{"formula": "TaCoB2", "sg": "Pnma, #62", "case": "r2SCAN cell and atomic positions, with c > a > b", "xc": "r2SCAN + SOC", "Sharvin conductance per unit area through the (111) plane [×10¹⁵ S/m²]": 0.241}
{"formula": "Ga", "sg": "Cmce", "case": "r2SCAN structure, axes a < c < b", "xc": "HSE06 hybrid DFT", "Sharvin conductance per unit area through the (111) plane [×10¹⁵ S/m²]": 0.442}
{"formula": "CaZn5", "sg": "P6/mmm, #191", "xc": "r2SCAN + SOC", "remark": "not checked against measurements", "Sharvin conductance per unit area through the (0001) plane [×10¹⁵ S/m²]": 0.569, "Sharvin conductance per unit area through the (10-10) plane [×10¹⁵ S/m²]": 0.560, "Sharvin conductance per unit area through the (11-20) plane [×10¹⁵ S/m²]": 0.589, "Sharvin conductance per unit area through the (10-11) plane [×10¹⁵ S/m²]": 0.653, "average Sharvin conductance per unit area over all plane orientations [×10¹⁵ S/m²]": 0.624}
{"formula": "antiperovskite Sc3TlC", "case": "crystal structure from r2SCAN", "xc": "LAK", "remark": "its Fermi surface is small, so slight doping could change this greatly", "Sharvin conductance per unit area through the (001) plane [×10¹⁵ S/m²]": 0.0263, "Sharvin conductance per unit area through the (110) plane [×10¹⁵ S/m²]": 0.0236, "Sharvin conductance per unit area through the (111) plane [×10¹⁵ S/m²]": 0.0243}
{"formula": "ScZn12", "sg": "I4/mmm, #139", "case": "crystal structure from r2SCAN", "xc": "r2SCAN meta-GGA", "Sharvin conductance per unit area through the (001) plane [×10¹⁵ S/m²]": 0.603, "Sharvin conductance per unit area through the (100) plane [×10¹⁵ S/m²]": 0.393, "Sharvin conductance per unit area through the (110) plane [×10¹⁵ S/m²]": 0.412, "Sharvin conductance per unit area through the (101) plane [×10¹⁵ S/m²]": 0.560, "Sharvin conductance per unit area through the (111) plane [×10¹⁵ S/m²]": 0.532}
{"formula": "Li2CdSn", "sg": "Fm-3m, #225", "case": "crystal structure from r2SCAN", "xc": "HSE06 hybrid DFT", "remark": "the lattice has imaginary phonons at 295 K in one or more functionals", "Sharvin conductance per unit area through the (001) plane [×10¹⁵ S/m²]": 0.540, "Sharvin conductance per unit area through the (110) plane [×10¹⁵ S/m²]": 0.599, "Sharvin conductance per unit area through the (111) plane [×10¹⁵ S/m²]": 0.612}
{"formula": "L12 ScIr3", "sg": "Pm-3m, #221", "case": "crystal structure from r2SCAN", "xc": "GGA-PBEsol", "Sharvin conductance per unit area through the (001) plane [×10¹⁵ S/m²]": 1.23, "Sharvin conductance per unit area through the (110) plane [×10¹⁵ S/m²]": 1.22, "Sharvin conductance per unit area through the (111) plane [×10¹⁵ S/m²]": 1.22}
{"formula": "LaCuSn", "sg": "P6_3/mmc, #194", "case": "crystal structure from r2SCAN", "xc": "GGA-PBEsol", "Sharvin conductance per unit area through the (0001) plane [×10¹⁵ S/m²]": 0.0955, "Sharvin conductance per unit area through the (10-10) plane [×10¹⁵ S/m²]": 0.172, "Sharvin conductance per unit area through the (11-20) plane [×10¹⁵ S/m²]": 0.176, "Sharvin conductance per unit area through the (10-11) plane [×10¹⁵ S/m²]": 0.167}